According to r²SCAN molecular dynamics, the recoil ejection of S from the surface of molybdenum (100) (clean starting surface, added sulfur coverage 7.6 nm⁻²) (outermost S atom with 5 S-Mo bonds to the surface, 5.938 eV recoil along the outward surface normal, 0.79 nm² cell, 0 K, single trajectory) has a kinetic energy of the S along the normal (at 9 fs) of 5.15 eV, a kinetic energy of the S along the normal (at 19.42 fs) of 3.52 eV, a kinetic energy of the S along the normal (at 32.62 fs) of 1.94 eV, a kinetic energy of the S along the normal (at 47.56 fs) of 1.07 eV, a kinetic energy of the S along the normal (at 71.45 fs) of 0.61 eV and a kinetic energy of the S along the normal (at 101.17 fs) of 0.40 eV.